- Ge2SbGaTe5 (P3m1), neutral Te-on-Ga antisite, 36-atom cell: rev-vdW-DF2 mean outward shift of the defect site's first shell of neighbours 0.133 Å, largest shift of a host atom 0.188 Å
- WMoCSi (P3m1), neutral Si vacancy, 36-atom cell: r2SCAN mean outward shift of the defect site's first shell of neighbours 0.000 Å, largest shift of a host atom 0.124 Å
- t-HfO$_2$, $\mathrm{Vac_{Hf}}^{×}$, 24-atom simulation cell: PBE mean outward shift of the defect site's first shell of neighbours 0.122 Å, largest shift of a host atom 0.190 Å
- Mg$_5$CdO$_6$ (#12), $\mathrm{Vac_{Mg}}^{×}$ (site 1 of 3), 24-atom simulation cell: PBEsol mean outward shift of the defect site's first shell of neighbours 0.128 Å, largest shift of a host atom 0.158 Å
- SnGe$_2$SiO$_8$ (#3), $\mathrm{Vac_{O}}^{×}$ (next to 2 Ge and 1 Sn), 24-atom simulation cell: r2SCAN mean outward shift of the defect site's first shell of neighbours -0.052 Å, largest shift of a host atom 0.169 Å
- TiAs (P63/mmc), neutral As vacancy (site 2 of 2), 32-atom cell: PBE mean outward shift of the defect site's first shell of neighbours 0.118 Å, largest shift of a host atom 0.132 Å
- GaB$_2$As$_3$ (#8), $\mathrm{Vac_{As}}^{×}$ (3-fold site), 30-atom simulation cell: r2SCAN mean outward shift of the defect site's first shell of neighbours 0.031 Å, largest shift of a host atom 2.529 Å
- TiSb$_2$ (#140), $\mathrm{Sb_{Ti}}^{×}$, 24-atom simulation cell: r2SCAN mean outward shift of the defect site's first shell of neighbours 0.107 Å, largest shift of a host atom 0.173 Å
- InGaAsBi (#25), $\mathrm{Vac_{Bi}}^{×}$, 32-atom simulation cell, +2.4% equibiaxial strain parallel to (100), a {100} plane of the underlying tetragonal lattice: PBE mean outward shift of the defect site's first shell of neighbours 0.014 Å, largest shift of a host atom 0.655 Å
- Hf$_5$Ga$_3$ (#193), $\mathrm{Vac_{Hf}}^{×}$ (8-fold site), 32-atom simulation cell: PBEsol mean outward shift of the defect site's first shell of neighbours -0.085 Å, largest shift of a host atom 0.168 Å
- hexagonal La$_2$O$_3$ (#164), $\mathrm{Vac_{La}}^{×}$, +1% biaxial strain in the (0001) plane, 30-atom supercell: PBE mean outward shift of the defect site's first shell of neighbours 0.366 Å, largest shift of a host atom 0.958 Å
- Ti6AlSiC4 (P-6m2), neutral C vacancy (site 2 of 2), 48-atom cell: r2SCAN mean outward shift of the defect site's first shell of neighbours 0.064 Å, largest shift of a host atom 0.073 Å